{"formula": "tetragonal RbInTe2", "sg": "I4/mcm, #140", "case": "holes", "xc": "r2SCAN with spin–orbit coupling", "maximum PF/τ at room temperature [×10¹⁰ W/(m K² s)]": 7.5, "maximum PF/τ at 600 K [×10¹⁰ W/(m K² s)]": 21, "maximum PF/τ at 900 K [×10¹⁰ W/(m K² s)]": 31}